DFT results

Within r²SCAN, oxygen-site arsenic in rock-salt strontia (space group #225) (site fraction 1/16) is found to have a largest atomic spin magnetic moment of 0.331 Bohr magnetons.
Within LAK, vanadium-site cobalt in D022 vanadium trialuminide (space group #139) (site fraction 1/9) (remark: doubtful: it includes the strain energy of another functional's geometry) is found to have a ΔE_sub of 1.4 eV.
Within HSE06, a neutral zinc monovacancy (site 3 of 3) in zinc(II) oxide (ZnO) (space group #160) (supercell of 24 atoms) is found to have a calculated widest gap in the density of states around E_F of 1.708 eV, a calculated highest occupied to lowest unoccupied eigenvalue gap of 0.164 eV, a total spin moment m_s of the cell of 2 Bohr magnetons and a largest atomic spin magnetic moment of 0.486 Bohr magnetons. Measurements on undoped ZnO (hexagonal) find a band gap of 3.2 eV (300 K, direct).
Ga6Te3SeS2 (space group Cm) was studied in r2SCAN+rVV10+SOC (remark: doubtful: it includes the strain energy of another functional's geometry), where its formation energy from the elements equals -0.5 eV atom⁻¹.
a Ba2HgAsSb(0 1 0) slab (space group #11) (film 9.4 angstroms in thickness) was studied in r²SCAN, where its average nearest-neighbor distance ⟨d_NN⟩ equals 2.817 Å, its slab thickness d between the centres of the outermost atoms equals 7.564 Å and its smallest interatomic separation equals 2.447 Å.
Selenium-site sulfur (site 2 of 4) in a sheet of WMo2Se4Te2 (site fraction 1/12) was studied in r²SCAN, where its cell length a equals 3.393 Å, its lattice parameter b equals 17.57 Å, its vertical distance between the top and bottom atoms equals 3.617 Å, its average distance from the impurity site to the 3 nearest atoms equals 2.404 Å and its per-atom area change ΔA/A_0 equals -0.545 %.
K2AuI2Br3 (space group #1) was studied in PBEsol, where its volume equals 36 Å3/atom.
Within PBEsol, scandium-site titanium (4-fold site) in calcium magnesium scandium oxide (CaMgSc4O8) (space group #160) (site fraction 1/16) is found to have a ΔE_sub of 2.3 eV.
A neutral W vacancy (14-fold site) in WMoCr (space group P3m1) (36-atom cell) was studied in HLE17, where its electronic DOS in a window of about ±0.4 eV centered on the Fermi energy equals 0.814 states/eV per atom.
Within r²SCAN, titanium selenide (Ti3Se) (space group #223) is found to have a volume of 16 Å3/atom.
The (11-20) facet of Ba-Ca compound Ba3Ca (space group #187) (film 6.3 angstroms in thickness) was studied in WC (remark: doubtful: a label or description may not fit the structure that was computed), where its electronic DOS in a window of about ±0.2 eV centered on the Fermi energy equals 1.789 states/eV per atom.
As substituting for Si (site 5 of 5) in CoPtNi2Si5 (space group P3m1) (1 in 20) was studied in r2SCAN+SOC, where its electronic DOS in a window of about ±0.4 eV centered on the Fermi energy equals 0.365 states/eV per atom.
strontium hafnium cobalt oxide (Sr4HfCoO8) (space group #65) was studied in AK13, where its largest atomic spin magnetic moment equals 0.911 Bohr magnetons.
Within PBEsol+DMFT, MoGe5N8 (space group #53) (dopants far apart) is found to have a max. long-lived d moment (PM state) of 1.595 Bohr magnetons and an instantaneous d-shell moment (maximum over sites) of 2.143 Bohr magnetons.
Zirconium-site titanium (4-fold site) in Zr3GeO8 (space group #121) (site fraction 1/6) was studied in PBEsol, where its calculated widest gap in the density of states around E_F equals 3.235 eV and its calculated highest occupied to lowest unoccupied eigenvalue gap equals 3.235 eV.
Mercury-site tellurium in wurtz-stannite Cu2HgSiS4 (site fraction 1/4) was studied in r2SCAN+rVV10, where its ΔE_sub equals 2.2 eV.
manganese aluminum arsenide (Mn8Al7As) (space group #227) (dopants far apart) was studied in r²SCAN, where its minimum distance between the two arsenic atoms equals 5.268 Å.
Within mBEEF, Nb4SnC2P (space group #187) (remark: doubtful: it includes the strain energy of another functional's geometry) is found to have a formation energy from the elements of -0.7 eV atom⁻¹.
strontium dithionate (SrS2O6) (space group #146) was studied in PBEsol+D3(BJ) (remark: doubtful: it includes the strain energy of another functional's geometry), where its formation energy from the elements equals -1.9 eV atom⁻¹.
Within r²SCAN, a neutral carbon monovacancy (site 1 of 2) in Hf8C3N3 (space group #2) (supercell of 28 atoms) is found to have an electronic DOS in a window of about ±0.4 eV centered on the Fermi energy of 0.436 states/eV per atom.
Scandium-site magnesium (site 1 of 3) in Sc3ZrGe2C2 (space group #156) (site fraction 1/12) was studied in HSE06, where its electronic DOS in a window of about ±0.4 eV centered on the Fermi energy equals 0.232 states/eV per atom.
Within r²SCAN, a neutral barium monovacancy (4-fold site) in barium bismuth arsenide (Ba5BiAs2) (space group #140) (supercell of 32 atoms) is found to have a mean outward relaxation of the nearest neighbours around the defect of 0.154 Å and a maximum atomic displacement in the host lattice of 0.267 Å.
V3BC (space group Cmcm) was studied in PBEsol, where its volume equals 10 Å3/atom.
A 2D sheet of strontium hydride iodide (SrHI) was studied in HISS, where its EA equals 2.1 eV.